{"compound": "one Se atom on free-standing graphene with a six-atom hole (one ring) whose 6 rim atoms each carry one H", "method": "RPBE-D3(0) on r2SCAN+rVV10 geometries", "remark": "r2SCAN+rVV10 missed the one such barrier measured; partly strain, at r2SCAN+rVV10's lattice constant", "transition-state energy for permeation relative to the free atom [eV]": 0.07}